Calculations on titanium dioxide (TiO2) (space group C2) with DFT-r2SCAN yield a density of 3.05 g/cm³, an energy above competing phases of 104 meV/atom and a cohesive energy of 6.68 eV/atom. Experimentally, TiO2 (phase not stated) has a cohesive energy of 1913 kJ/mol (standard enthalpy of atomisation at 298 K). Experimentally, TiO2 (rutile, P42/mnm) has a density of 4.1 g/cm³ (powder).
Calculations on LiCoF4 (space group Cc) with DFT-r2SCAN yield a lead of parallel spins over the best other order of -40 meV per magnetic atom.
Calculations on Cr3O8Te (space group Immm) with r2SCAN+U yield a largest atomic moment of 2.28 μB, a magnetisation of 0.00 T and a lead of parallel spins over the best other order of -7.4 meV per magnetic atom.
With DFT-r2SCAN, we obtain for K5Ni2O6 (space group C2/m) a formation energy of -1.20 eV/atom.
Calculations on MgTlY (space group P63mc) with DFT-r2SCAN yield a calculated band gap of 0.00 eV.
Calculations on CaSiZn (space group P63/mmc) (no spin) with DFT-r2SCAN yield a bulk modulus of 60 GPa.
Calculations on potassium azide (KN3) (space group Pnnm) with PBE0 yield a formation energy of -0.05 eV/atom. When KN3 (I4/mcm) is measured, the formation enthalpy is -1.4 kJ/mol (298 K).
Calculations on CoF4K (space group Pnma) with r2SCAN+U yield a formation energy of -2.54 eV/atom.